With r2SCAN0, we obtain for Ba2HgB2O6 (Pnnm, #58) a calculated VBM–CBM gap of 5.24 eV.
Calculations on CsNbW2Se6 (P-62m) with r2SCAN+rVV10 yield a mass density of 6.51 g/cc, an E_compound − E_competing phases of -16 meV/atom and an energy of cohesion of 4.95 eV atom⁻¹.
Calculations on the (100) surface of ZrAs (Fm-3m) with r²SCAN yield an E_surf of 0.66 J/m^2.
Calculations on WZnN2 (P63mc, #186) (temperature: 300) with Boltzmann equation in PET-MAD, on a structure that the potential relaxed and DFT didn't yield a mean lattice thermal conductivity κL at 300 K (BTE, machine learning potential) of 40.93 W/m·K, a MLIP-BTE lattice thermal conductivity κL in the best-conducting direction at 300 K of 53.05 W/m·K, a min. principal κL (300 K, BTE, MLIP) of 16.69 W/m·K, a lattice thermal conductivity anisotropy ratio κ_max/κ_min at 300 K (BTE, machine-learned potential) of 3.18, an average isotopically pure lattice thermal conductivity at 300 K (BTE, machine-learning potential) of 44.06 W/m·K and an average phonon linewidth-to-frequency ratio at 300 K from the Boltzmann transport equation with a machine-learned interatomic potential of 0.72 %.
With AMSET (on r2SCAN's bands), we obtain for SnMgN2 (P21/c, #14) (wavelength: 470, thickness: 500, diameter: 20, bias: 1.2, gap: HSE06, bands: semilocal) a photodiode electron mobility μn of 1170.7 cm²/Vs and a μh (photodiode) of 50.9 cm²/Vs.
With r2SCAN+rVV10, we obtain for a (11-20)-oriented surface of SiClF3 (R3m, #160) an E_surf of 0.08 J/m^2.
With HSE06, we obtain for chalcopyrite ZnSiSb2 an average volume per atom of 27.6 Å³/atom.
With r²SCAN, we obtain for the (101) surface of Cu3TeS2 (Imm2) an E_surf of 0.42 J/m^2.
Calculations on CuSeCl5 (C2, #5) with r2SCAN+U+rVV10 yield a shear modulus of 11 GPa and a tensile modulus of 27 GPa.
Calculations on PdCa4 (I4/mmm, #139) with r²SCAN (remark: the magnetic order is undecided) yield a largest atom-resolved magnetic moment of 0.07 μB, a saturation magnetization of 0.04 T and a modulus of the electron spin polarization P(EF) of 24 %.
With r2SCAN+U, we obtain for WNa4O5 (P-1, #2) a mass density of 4.97 g/cc and an E_compound − E_competing phases of -136 meV/atom.
With r²SCAN, we obtain for Bi5Pt4MgLu4Li (P3m1, #156) a magnetic moment per atom of 0.00 Bohr magnetons per atom.
With HSE06, we obtain for YB3O6 (Pbcn) a calculated VBM–CBM gap of 7.08 eV.
Calculations on Ta3Ga2 (P4/mbm) (spin-orbit: if heavy) with the Boltzmann equation for a metal (on r2SCAN's electron-phonon coupling, with PBEsol's spin-orbit correction) yield an intrinsic (phonon-limited) resistivity ρ at 300 K of 18.90 μΩ cm, a r2SCAN electron-phonon resistivity at 300 K in the lowest-resistivity direction, including any SOC correction of 11.23 μΩ cm, a resistivity anisotropy ρ_max/ρ_min (r2SCAN, with any spin-orbit correction) of 2.56, a conduction-electron mean free path at 300 K calculated with r2SCAN plus any correction for spin-orbit interaction of 11.1 nm, a τ_Drude (300 K, r2SCAN, SOC-corrected where applicable) of 19.4 fs and a ρ(300 K) for 8 nm × 8 nm wire (r2SCAN, SOC-corrected where applicable) of 22.4 μΩ cm.
Calculations on W4Se5S3 (R3m) with derived from perturbation theory for the dielectric response (r2SCAN) yield a greatest of the three principal refractive indices of 3.75 and an average Born effective charge of W of -0.71 e.
Calculations on Sc(OCN)(OH)2 (Cc, #9) with HSE06 yield a calculated minimum direct energy gap of 6.44 eV and a mass density of 1.98 g/cc.